At the r2SCAN meta-GGA level, Mn2AgAl3 (P4/mmm, No. 123) (-3% uniaxial strain along [001]) shows a DOS near EF (about ±0.2 eV) of 0.340 states/eV per atom, a spin polarisation near the Fermi level of -7.99 % and a maximum local spin moment of 3.054 μB.